Computed values

[GGA-PBE] rock-salt rubidium fluoride, neutral vacancy on the F sublattice, rubidium-rich, 32 atoms/cell: defect formation energy = 0.72 eV
[SevenNet-0 (machine-learned potential)] orthorhombic Al₂B₄PN₅ [#21], neutral Li interstitial, 24-atom supercell, referenced to the pure elements: defect formation energy = 2.48 eV
[vdW-DF-cx] orthorhombic InGaAlAs₃ [#44], neutral vacancy on the Al sublattice, 30-atom supercell, referenced to the pure elements (remark: doubtful: it includes the strain energy of another functional's geometry): defect formation energy = 3.60 eV
[DFT-LDA] hexagonal NbMoS₂Se₂ [#187], neutral vacancy on the S sublattice, 24-atom supercell, referenced to the pure elements (remark: doubtful: it includes the strain energy of another functional's geometry): defect formation energy = 2.99 eV